First-principles data

β-Si<sub>3</sub>N<sub>4</sub> in P6<sub>3</sub>/m, #176, mercury incorporated on the silicon sublattice, net magnetization 1 μB (q = -3), 0 μB (q = -4) by r2SCAN (remark: it has rearranged away from the named sites; one charge is never the lowest (negative U); an unsure charge correction; this method missed its lab check) => charge-state transition level (-3/-4) referenced to the VBM 4.13 eV, charge-state transition level (-3/-4) under the CBM 0.86 eV